Calculated properties

Compound; Space group; Theory; Result; experimental value
K7Ba5Cu7O12; Amm2, No. 38; r²SCAN+U; "D_calc 4.37 g/cm^3; ΔE vs. competing phases 15 meV/atom"; -
cobalt monogermanide; P6/mmm, No. 191; GGA-PBEsol; "D_calc 8.18 g/cm^3; ΔE vs. competing phases 12 meV/atom; DOS(E_F) 0.37 per eV per atom"; CoGe (Ni3Sn4 type, C2/m): density = 8.24 g/cm³ (pycnometric)
HgZn3BeSe5; P1, No. 1; r²SCAN+rVV10; "D_calc 5.92 g/cm^3; ΔE vs. competing phases 17 meV/atom; atomization energy per atom 3.02 eV atom⁻¹"; -
ThZnSiO; P4/nmm, No. 129; HSE06; D_calc 8.32 g/cm^3; -
Si2P2S; Cmc21, No. 36; r²SCAN+rVV10; "D_calc 2.50 g/cm^3; ΔE vs. competing phases 29 meV/atom; atomization energy per atom 4.28 eV atom⁻¹"; -
LiPdPtSb; P4/nmm, No. 129; r²SCAN; "D_calc 11.25 g/cm^3; atomization energy per atom 4.02 eV atom⁻¹; DOS(E_F) 0.399 per eV per atom"; -
Zr2Nb2In; P4/nmm, No. 129; GGA-PBEsol; "D_calc 7.97 g/cm^3; DOS(E_F) 0.95 per eV per atom"; -
Cs2CuAuO2; P42/mnm, No. 136; r²SCAN+U; "D_calc 6.02 g/cm^3; ΔE vs. competing phases -3 meV/atom"; -
InNb4O6; P4/mmm, No. 123; r²SCAN; "D_calc 6.71 g/cm^3; ΔE vs. competing phases 138 meV/atom; atomization energy per atom 6.32 eV atom⁻¹; DOS(E_F) 0.27 per eV per atom"; -
HoLuTcH6; F-43m, No. 216; r²SCAN; "D_calc 8.57 g/cm^3; DOS(E_F) 0.315 per eV per atom"; -
SrSnSe2; P4/mmm, No. 123; r²SCAN; "D_calc 5.19 g/cm^3; atomization energy per atom 3.91 eV atom⁻¹"; -
Zr2Mo3Tc4Pb; P4/mmm, No. 123; GGA-PBEsol; "D_calc 10.45 g/cm^3; DOS(E_F) 0.77 per eV per atom"; -
MoB-type tungsten monoboride; -; r²SCAN; "D_calc 15.63 g/cm^3; ΔE vs. competing phases -62 meV/atom; atomization energy per atom 7.46 eV atom⁻¹; DOS(E_F) 0.28 per eV per atom"; density = 15730 kg/m³ (tetragonal), cohesive energy = 7.73 eV per atom (tetragonal, atomization energy from thermochemical data at 298 K)
germanium(II) telluride; Pnma, No. 62; r²SCAN+D4; "D_calc 5.79 g/cm^3; ΔE vs. competing phases 47 meV/atom"; GeTe (R3m): density = 6.14 g/cm³
Bi2Ni2O7; R-3m; r²SCAN+U; "D_calc 8.43 g/cm^3; ΔE vs. competing phases 190 meV/atom; DOS(E_F) 0.45 per eV per atom"; -
LiSc3As2TeS; P21/m, No. 11; r²SCAN; "D_calc 4.32 g/cm^3; ΔE vs. competing phases 34 meV/atom; atomization energy per atom 4.70 eV atom⁻¹; DOS(E_F) 0.07 per eV per atom"; -
Sr3PbSeS3; P4/mmm, No. 123; r²SCAN+rVV10; "D_calc 4.82 g/cm^3; ΔE vs. competing phases 20 meV/atom; atomization energy per atom 4.62 eV atom⁻¹"; -
Mn2Si; P4/nmm; r²SCAN; "D_calc 5.57 g/cm^3; ΔE vs. competing phases 79 meV/atom; atomization energy per atom 3.98 eV atom⁻¹; DOS(E_F) 0.38 per eV per atom"; Mn2Si (phase not stated): density = 6.2 g/cm³ (288 K)
V6GeAs; Pm-3, No. 200; r²SCAN; "D_calc 7.15 g/cm^3; ΔE vs. competing phases -5 meV/atom; atomization energy per atom 4.79 eV atom⁻¹; DOS(E_F) 0.98 per eV per atom"; -
InGeAsS; R3m; r²SCAN; "D_calc 4.63 g/cm^3; ΔE vs. competing phases 42 meV/atom; atomization energy per atom 3.39 eV atom⁻¹"; -
TlBiTi2O6; R3m, No. 160; r²SCAN; "D_calc 7.73 g/cm^3; ΔE vs. competing phases 93 meV/atom; atomization energy per atom 5.43 eV atom⁻¹"; -
VCoSi; Pnma, No. 62; r²SCAN; "D_calc 6.41 g/cm^3; atomization energy per atom 5.24 eV atom⁻¹"; -
LaY(BH4)6; Fm-3, No. 202; r²SCAN; "D_calc 1.45 g/cm^3; ΔE vs. competing phases 0 meV/atom; atomization energy per atom 3.50 eV atom⁻¹"; -
MgBe3Te4; P21; r²SCAN+rVV10; "D_calc 4.67 g/cm^3; atomization energy per atom 3.48 eV atom⁻¹"; -